amorphous Si$_{2}$N$_{2}$O slab bearing 1.7 NH$_{2}$, 3.4 OH and 3.4 NH per square nanometer of surface, band of the O-H stretch of weakly hydrogen-bonded OH bonded to Si (one mode per cell), A$_{cell}$ = 1.2 nm²; rev-vdW-DF2 (remark: one small patch, and a learned potential made the glass); average length of the stretching bonds: 0.978 Å
wurtzite AlN with Si on 8.33% of the cation sites and C on 8.33% of the anion sites, zero external stress, single Al$_{44}$Si$_{4}$C$_{4}$N$_{44}$ SQS cell, concerted ferroelectric switching via layered hexagonal geometry; HSE06 on r2SCAN+rVV10 geometries; calculated band gap E$_{g}$ (at the transition state): 4.4 eV
a free-standing (111) film of 6 cation layers cut from monoclinic (P21/c) Hf0.5Zr0.5O2, Hf and Zr in alternate planes, bare, doped with 2 Y for Hf and 1 O vacancy per 49 Å² cell, dopants in the outermost cation layer; PBEsol on r2SCAN+rVV10 geometries (remark: not checked against measurements); E$_{sol}$ vs. Y$_{2}$O$_{3}$ (bixbyite, consumed) and HfO$_{2}$ (monoclinic, released): -0.250 eV per Y; dopant-induced shift in the vacuum-level step ΔE$_{vac}$ (dopant side minus far side): -0.33 eV
3C-silicon carbide, Cu$_{\mathrm{Si}}$ defect, μ$_{tot}$(q = 0) = 3 μB, μ$_{tot}$(q = -1) = 2 μB; r²SCAN (remark: the spin is unsure; this method missed its lab check); (-/0) thermodynamic transition level above the valence band edge: 1.08 eV; (-/0) thermodynamic transition level below the conduction band edge: 0.64 eV
single La impurity in porous organosilicate glass (SiCOH) with methyl groups numbering two-thirds of the Si atoms, average of the lowest-energy sites of the cells; DD-PBE0 on r2SCAN geometries (remark: not checked against measurements; the glass is a bond-switching model); (+/2+) thermodynamic transition level above the valence band edge: 4.76 eV; (0/+) thermodynamic transition level above the valence band edge: 7.69 eV
tantalum mononitride (P$\bar{6}$2m), Cd solute, Δμ$_{i}$ ≤ 0 and vacancy E$_{f}$ ≥ 0 as the only bounds on the rich limits, no limits from other compounds; PBEsol on r2SCAN geometries (remark: not checked against measurements; may not be converged with the cell's size; this route is in doubt); activation energy for interstitial diffusion at equilibrium under Ta-rich conditions, referenced to the most stable site: 9.65 eV; activation energy for interstitial diffusion at equilibrium under N-rich conditions, referenced to the most stable site: 12.34 eV
Ge(110), with one H on each top Ge atom, etch step (*Ge)(*GeH)2GeCl + Cl2(g) → (*Ge)(*GeH)GeCl2 + *GeHCl (Cl2 breaking the Ge-Ge chain bond), 1.36 nm² cell; rev-vdW-DF2//r2SCAN+rVV10 (remark: not checked against measurements); product energy relative to the separated reactants at the best site found: -1.05 eV
the gas-phase oxidative addition Pt(CH2CHCH2)2 + N2H4 → Pt(CH2CHCH2)2(NH2)2; transition-state theory with Eckart tunneling on PBE0-D3(BJ)//ωB97X-D3(BJ) (remark: the same calculation in ωB97M-V missed its lab check on rates; spin-contaminated; may be far slower at low pressure); base-10 logarithm of the limiting high-pressure rate constant k$_{∞}$ in cm³ molecule⁻¹ s⁻¹ at 100 °C: -43.8; base-10 logarithm of the limiting high-pressure rate constant k$_{∞}$ in cm³ molecule⁻¹ s⁻¹ at 200 °C: -37.5; base-10 logarithm of the limiting high-pressure rate constant k$_{∞}$ in cm³ molecule⁻¹ s⁻¹ at 300 °C: -33.3; base-10 logarithm of the limiting high-pressure rate constant k$_{∞}$ in cm³ molecule⁻¹ s⁻¹ at 400 °C: -30.3
β-Si$_{3}$N$_{4}$(0001) surface terminated with 6.0 NH$_{2}$ and 6.0 NH per nm², band of the bend of NH bonded to two Si (mixed with the antisymmetric Si-N stretch of NH bonded to two Si; the 2nd highest in wavenumber of 3 such; one mode per cell) at the reacting site after the step N-H* + HfBr4 → N-HfBr3* + HBr, A$_{cell}$ = 1.5 nm²; rev-vdW-DF2 (remark: not checked against measurements; the product may have lower forms); integrated IR absorption intensity per cell, polarised along the surface normal: 11 km/mol
bare AlN (10$\bar{1}$0) substrate, Si atom (in C2H8NSi; bonded to 2 H and N, and to N of the surface) of reacted SiH3(NMe2) (split into C2H8NSi (on Al and N) and H (on Al)), coverage = 1.08/nm2; r2SCAN ΔSCF on r2SCAN+rVV10 geometries (remark: not checked against measurements; other products may be lower); core-level Si 2p3/2 binding-energy shift (relative to Si bonded to 3 H and N in gaseous SiH3(NMe2)): -0.33 eV; initial-state part of the Si 2p3/2 shift (relative to Si bonded to 3 H and N in gaseous SiH3(NMe2)): 1.15 eV; final-state (screening) part of the Si 2p3/2 shift (relative to Si bonded to 3 H and N in gaseous SiH3(NMe2)): -1.48 eV
Si–O bond cleavage in Si(OSiH$_{3}$)$_{2}$(OH)-OH (SiO$_{2}$ cluster model) by HO$_{2}$⁻ in aqueous solution with the anion's O–O bond left intact, 3 additional explicit water molecules, 1 M etchant, associative mechanism; LC-ωPBE-D3(BJ)/SMD//B3LYP-D4 (remark: this method missed its lab check; in ωB97M-V/SMD it lies below a neighboring minimum, so is no barrier from that side); ΔG(separated reactants → TS2) at 25 °C (H transfer): 39.9 kJ/mol
added carbon atom in amorphous Ta$_{50}$N$_{32}$O$_{18}$, one cell, maximum saddle on the easiest long-range path, surrounding Ta at 2.02, 2.03, 2.16, 2.20 Å, zero-point energy excluded; RPBE on rescaled r2SCAN geometries (remark: not checked against measurements; a cell of the glass isn't fully settled; the settled glass's own saddles weren't calculated, which makes the barrier unsure; for H in metallic glasses such barriers are mostly above the measured ones; a learned potential made the glass); activation energy of permeation per atom, from diamond: 1.98 eV
reaction Ni(CH2CHCH2)(Cp)* → Ni(CH2CHCH)(Cp)* + H* on Ni/Si-terminated NiSi(111) precovered with 1.7 CH2CHCH2 per nm², lateral cell area: 1.16 nm²; harmonic transition-state theory on optB88-vdW//rev-vdW-DF2 (remark: the same calculation in rev-vdW-DF2 missed its lab check on clean surfaces' barriers; may be too fast, as any rise to the separated fragments isn't counted); log10 of the forward rate coefficient in s⁻¹ at 200 °C: 1.9; log10 of the forward rate coefficient in s⁻¹ at 300 °C: 3.9; log10 of the forward rate coefficient in s⁻¹ at 400 °C: 5.3; log10 γ (reaction probability per gas-phase collision with the surface, no blocking by the layer, 300 °C): 0.0
cubic diamond (carbon), Ni$_{\mathrm{C}}$ defect, charge -2, spin 1, about C3v symmetry, nucleus: C with 4 C at 1.53 to 1.55 Å, 3.92 Å from the atom with the most spin, mean of 6 alike; r2SCAN on HSE06 geometries (remark: in a test radical the isotropic part was over 25% off the all-electron value); ¹³C isotropic hyperfine parameter a$_{iso}$: 14.8 MHz; dipolar ¹³C hyperfine coupling constant T (A∥ = a$_{iso}$ + 2T): 1.37 MHz
Ge DB with Ge_2O backbonding near the Al$_{2}$O$_{3}$/Ge(001) interface, 0.3 Å into the Ge from interface 2, the lower (001) face of Ge against Al2O3, total charge 0, reaction: Ge-H → H in one of that atom's back bonds; r²SCAN (remark: one path at one site in one model; not checked against measurements); E$_{TS}$ − E$_{IS}$: 0.96 eV
SiH$_{3}$N(CH$_{3}$)$_{2}$(ads) → N(CH$_{3}$)$_{2}$(ads) + SiH$_{3}$(ads) on ScSi(010) (Sc/Si termination, cell axes c < a < b); harmonic transition-state theory on RPBE//rev-vdW-DF2 (remark: the saddle has no imaginary mode on a rigid slab); log10 of the forward rate coefficient in s⁻¹ at 200 °C: 13.0; log10 of the forward rate coefficient in s⁻¹ at 300 °C: 13.1; log10 of the forward rate coefficient in s⁻¹ at 400 °C: 13.1; log10 of the site-normalized backward rate constant in s⁻¹ at unit coverages, 300 °C: 6.4; log10 of the reactive sticking coefficient at 300 °C: -0.6
non-crystalline In–Ga–Zn oxide with [In]:[Ga]:[Zn] = 3:2:1, In atom (bonded to 5 O; to 6 O without the defect; 3.88 Å from the defect) at an O vacancy holding two H (charge +2; as one H on metal and a hydroxyl; the missing O was bonded to 1 In, 1 Ga and 1 Zn; nearest metals Zn at 1.9 Å, Ga at 1.9 Å, In at 2.3 Å, Ga at 3.3 Å and In at 3.7 Å); LAK on r2SCAN geometries (remark: such values missed their lab check, which had only other elements; a learned potential made the glass); ¹¹⁵In quadrupolar coupling constant C_Q: -157 MHz
missing O atom near the interface of a GeO$_{2}$ film on Ge(001), 0.9 Å from interface 2 in a-GeO$_{2}$, coordinated by 2 Ge; HISS (remark: one site in one model; the same calculation in HSE06 missed its lab check); effective U for charge state +1: -1.82 eV; effective U for charge state 0: 4.20 eV; effective U for charge state -1: -1.46 eV
amorphous GeSe, reaction Ge-Se + CH3OH → Ge-OCH3 + H-Se of one molecule with one Ge-Se bond, at one 2.42 Å bond picked as typical, with the attacked Ge bonded to 3 Se and 1 Ge, and the leaving Se to 2 Ge at an angle of 93° to the bond; PBE0-D3(BJ) on r2SCAN+rVV10 geometries (remark: a learned potential made the glass; leaves out any barrier to the bond's final parting; a higher saddle may lie on the way); calculated electronic gap of the cell at k = 0 in the transition state (TS): 1.97 eV
corundum (aluminium oxide), Y$_{\mathrm{Al}}$–V$_{\mathrm{O}}$ pair, charge +1, spin 1/2, about C1 symmetry, nucleus: O with 4 Al at 1.85 to 1.99 Å, 1.95 Å from the atom with the most spin; HSE; a$_{iso}$(¹⁷O): -38.1 MHz; ¹⁷O anisotropic HFCC A$_{aniso}$ (A∥ = A$_{iso}$ + 2A_aniso): -6.18 MHz; ¹⁷O quadrupolar coupling constant C$_{Q}$: 2.73 MHz; EFG asymmetry parameter η: 0.48; spin density integrated over the atom's Voronoi cell: 0.042 electrons; spin-up minus spin-down s occupation in the atom's PAW sphere: 0.004 electrons
the reaction MoOCl4(g) + 3 HCOOH(g) → Mo(s) + 3 CO2(g) + 4 HCl(g) + H2O(g); rev-vdW-DF2 (remark: this method missed its lab check, putting depositions too far uphill); reaction energy without zero-point or thermal corrections: 0.84 eV; Δ$_{r}$G at 200 °C, p$_{i}$ = 1 bar for every gas: -1.94 eV; Δ$_{r}$G at 300 °C, p$_{i}$ = 1 bar for every gas: -2.44 eV; Δ$_{r}$G at 400 °C, p$_{i}$ = 1 bar for every gas: -2.94 eV
α-quartz silicon dioxide (P3$_{2}$21), F$_{\mathrm{i}}$ defect, μ$_{tot}$(q = 0) = 1 μB, μ$_{tot}$(q = -1) = 0 μB; r²SCAN (remark: this method missed its lab check); (-/0) thermodynamic transition level above the valence band edge: 1.30 eV; (-/0) thermodynamic transition level below the conduction band edge: 5.30 eV
non-crystalline In–Ga–Zn oxide with [In]:[Ga]:[Zn] = 1:3:6, O atom (bonded to 1 Ga and 2 Zn; 3.61 Å from the defect) at an O vacancy holding one H (charge +1; as H on metal; the missing O was bonded to 2 Ga and 1 Zn; nearest metals Ga at 1.8 Å, Ga at 1.8 Å, Zn at 2.6 Å, Zn at 3.2 Å and Ga at 3.4 Å); r²SCAN (remark: not checked against measurements; a learned potential made the glass; without the cell's charged background, about 0.2 eV higher per unit of positive charge; with the core hole its sign may differ); initial-state O 1s core-level binding energy shift relative to the O average in the defect-free film: -0.03 eV; initial-state O 1s core-level binding energy shift relative to the same atom in the defect-free structure: 0.15 eV
ZnS(110) (B3 structure) with a partially dissociated H$_{2}$S layer (1:1 with surface Zn, one-third present as SH + H), band of the wag of SH2 bonded to Zn (mixed with the rock of SH2 bonded to Zn; the lower in wavenumber of 2 such; 2 modes per cell) at the reacting site before the step S-H* + HfCl4 → S-HfCl3* + HCl, A$_{cell}$ = 1.2 nm²; GGA-PBEsol; intensity-weighted ⟨ν̃_harm⟩: 517 1/cm